Simulation summary

| Formula | Symmetry | System | Functional | Remark | Result |
|---|---|---|---|---|---|
| Ga3AlO6 | Cm | neutral O vacancy (site 4 of 6), 30-atom cell | PBEsol | - | mean outward shift of the defect site's first shell of neighbours -0.031 Å; largest shift of a host atom 0.353 Å |
| KBiTe2 | R-3m, #166 | As_Te defect, -0.8% biaxial strain in the (0001) plane, 1/14 doping | PBE | - | net spin moment of the cell 0.992 μB; largest spin moment on one atom 0.151 μB |
| L12 AlFe3 (111) surface | - | 8.3 Å thick | r2SCAN+rVV10 | - | work function 4.89 eV |
| CaMg7Si4 | P-43m | Bi substituting for Mg (site 1 of 3), 1 in 14 | PBE | - | lattice constant a 6.520 Å; mean distance from the doped site to its 4 nearest neighbours 2.878 Å; change in volume per atom 2.514 % |
| ordered W0.5Mo0.5Te2 | Cm, #8 | - | MACE-MPA-0+D3(BJ) (machine-learned potential) | - | bulk modulus 39 GPa |
| ordered Bi2S0.5Se2.5 | C2/m, #12 | nanosheet, 2-layer | PBE+D3(BJ) | - | ionization energy 5.59 eV |
| Mg3Cd3SeTe5 | P3m1, #156 | - | PBEsol+D3(BJ) | doubtful: it includes the strain energy of another functional's geometry | formation energy -0.53 eV per atom |
| ordered Zr0.5Ti0.5Si (100) surface | Pmn2_1, #31 | 7.4 Å thick | PBEsol | - | density of states within about 0.2 eV of the Fermi level 0.604 states/eV per atom |
| Ni3Sn4 (110) surface | C2/m, #12 | 3.9 Å thick | PBE | - | density of states within about 0.2 eV of the Fermi level 0.779 states/eV per atom |
| W2S3Se | Pmn21 | neutral S vacancy (site 2 of 3), 24-atom cell, from the pure elements | PET-OMAD-S+D3(BJ) (machine-learned potential) | - | formation energy 3.74 eV |
| SnGeSi | P3m1, #156 | - | r2SCAN+D3(BJ) | - | density of states within about 0.4 eV of the Fermi level 0.031 states/eV per atom |
| vacancy-ordered double perovskite cesium tin(IV) chloride | - | - | PBEsol | - | static dielectric constant 6.1 |
| Sb2Te3 | R-3m | sheet, 1 layer | PBE+D3(BJ) | - | mean distance to the nearest neighbour 3.023 Å; height between the outermost atoms 7.406 Å; lattice constant a 4.236 Å |
| Na2CdSnTe4 | I-42m | - | PBEsol | doubtful: the gap is so narrow that the bands may be inverted | hole mass (harmonic mean over directions) 0.472 m_e |
| Si3GeN4O2 | P1 | - | PBE | - | energy of mixing from Si2N2O and Ge2N2O in the Cmc21 structure 2.384 meV/atom |
| hexagonal delafossite ScCuO2 (11-20) surface | - | 4.8 Å thick | PBEsol | - | ionization energy 4.16 eV |
| 4H-CdI2 | P63mc | sheet, 3 layers | r2SCAN+D4 | - | ionization energy 6.61 eV |
| TiVC2 | R-3m, #166 | C_i^× defect, 28-atom cell, chemical potentials of the pure elements | r2SCAN | - | formation energy 3.32 eV |
| Nb3Sn | Pm-3m | (111) surface, 4.8 Å film | PBE | - | surface energy 1.62 J/m² |
| InAlO3 | P6_3/mmc, #194 | - | PBEsol | - | volume 10.9 Å³ per atom |
| InI (indium(I) iodide) | Cmcm, #63 | nanosheet, 3-layer | rev-vdW-DF2 | - | ionization energy 4.91 eV |
| RuCuAl4 | R-3m, #166 | Si_Al defect (4-fold site), 1 of 16 replaced | PBEsol | - | density of states within about 0.4 eV of the Fermi level 0.358 states/eV per atom |
| Sn4S6TeSe | Pm | - | LDA | - | density of states within about 0.4 eV of the Fermi level 0.127 states/eV per atom |
| Zr2TaC3 | P-3m1 | - | LDA | - | density of states within about 0.2 eV of the Fermi level 0.261 states/eV per atom |